Calculated properties

Ce-substituted Pca2₁ Hf0.5Zr0.5O2, 6.25% of cation sites, (111) film at -1% biaxial strain, one quasi-random Hf15Zr15Ce2O64 cell / r2SCAN+rVV10 / volume per cation site 33.63 Å³ / mean polar displacement of the anions from their fluorite sites 0.284 Å / mean in-plane stress (positive if tensile) -3.7 GPa
the gas-phase ion-pair formation e⁻ + InHF2 → InHF⁺ + F⁻ + e⁻ / CCSD(T)//ωB97X-D3(BJ) (remark: not checked against measurements) / thermochemical threshold energy at 0 K 9.17 eV
gas-phase dissociative electron attachment e⁻ + Si(OMe)2(OiPr) → Si(OMe)(OiPr)⁻ + OCH3 / r2SCAN-D4//ωB97X-D3(BJ) (remark: not checked against measurements) / thermochemical threshold energy at 0 K 2.91 eV
clean Ir(111) surface, C atom (bonded to H and 2 C, and to Ir of the surface; one of 2 alike) of intact adsorbed Pt(MeCp)Me3, coverage 0.98 per nm² / RPBE ΔSCF on r2SCAN+rVV10 geometries (remark: not checked against measurements) / core-level C 1s binding-energy shift (relative to C bonded to H, 2 C and Pt in gaseous Pt(MeCp)Me3, 1.41, 1.43 and 2.33 Å from its heavy neighbours, after adding the adsorbate-free surface's work function) -0.89 eV
aqueous cleavage of the Al-N bond of Al(OH)2(H2O)-NHAl(OH)2(H2O) (a cluster model of AlN) by H2O2 (keeping its O-O bond), 3 further explicit waters, etchant at 1 mol/L, a path on which the metal first binds the new group / DLPNO-CCSD(T)/CBS//B3LYP-D4 plus ωB97M-V/SMD solvation (remark: this method missed its lab check; the change with temperature is unreliable; the metal has fewer neighbors than in many solids, so may react far more easily than its film; the metal may hold too few waters; ωB97M-V's barriers on metals are below measured ones; forms with a further bridge, which can be much lower, were left out) / log10 of the Eyring rate per bond in s⁻¹ (80 °C, 1 mol/L of etchant) 1.9
amorphous mixed oxide of indium, gallium and zinc in the atomic proportions 1:3:6, O atom (neighbours Ga at 1.92 Å (which has 4 O), Zn at 1.99 Å (4 O), Zn at 2.01 Å (4 O), Zn at 2.07 Å (4 O); 2.55 Å from the defect) at an O vacancy (charge +2; the missing O was bonded to 4 Zn; nearest metals Zn at 2.2 Å, Zn at 2.3 Å, Zn at 2.5 Å, Zn at 2.6 Å and Zn at 2.7 Å) / r2SCAN (remark: such values missed their lab check; a learned potential made the glass) / quadrupole coupling C_Q of ¹⁷O 2.75 MHz / field-gradient asymmetry η 0.39
amorphous mixed oxide of indium, gallium and zinc in the atomic proportions 4:2:3, O atom (bonded to 2 In, 1 Ga and 1 Zn; 3.81 Å from the defect) at interstitial H (charge +1; as a hydroxyl; nearest metals Ga at 2.5 Å, In at 2.5 Å, In at 2.6 Å, Ga at 2.7 Å and In at 2.8 Å) / r2SCAN (remark: such values missed their lab check; a learned potential made the glass) / quadrupole coupling C_Q of ¹⁷O 2.59 MHz / field-gradient asymmetry η 0.76
alpha-moly disilicide, Ru replacing Mo / PBEsol (remark: not checked against measurements) / lowest principal value of the elastic dipole (positive if it expands the crystal) -5.8 eV / middle principal value of the elastic dipole (positive if it expands the crystal) -1.2 eV / highest principal value of the elastic dipole (positive if it expands the crystal) -1.2 eV
PbAgLi2 (F-43m, #216), r2SCAN structure / r2SCAN + Boltzmann transport with a constant mean free path (remark: this method missed its lab check) / ordinary weak-field Hall coefficient at 295 K (negative if electron-like) 2.38 ×10⁻¹⁰ m³/C
titanium monosilicide (Pnma, #62), H hopping between interstitial positions, no tunneling, in the slowest direction, along [001] / r2SCAN+rVV10 + harmonic transition-state theory on rescaled r2SCAN geometries and vibrations (remark: not checked against measurements) / log10 of the diffusivity in m²/s (100 °C) -18.1 / log10 of the diffusivity in m²/s (400 °C) -12.7 / log10 of the diffusivity in m²/s (800 °C) -10.2 / activation energy of diffusion (Arrhenius slope at 400 °C) 0.89 eV / log10 of the diffusion prefactor D0 in m²/s (400 °C) -6.0
OsBr3 + Br⁻ channel of DEA to gaseous OsBr4 / r2SCAN-D4//ωB97X-D3(BJ) (remark: not checked against measurements; a ground state's spin is unsure) / thermochemical threshold energy at 0 K -0.58 eV
reaction AlH(iPr-amd)* → Al(iPr-amd)* + H* on Al-terminated θ-CuAl2(001), iPr-amd: N,N'-diisopropylacetamidinate / rev-vdW-DF2 / Al-H distance in the transition state (breaking bond) 2.81 Å / magnitude of the transition state's imaginary frequency (rigid slab) 26 cm-1 / zero-point correction to the forward barrier 0.00 eV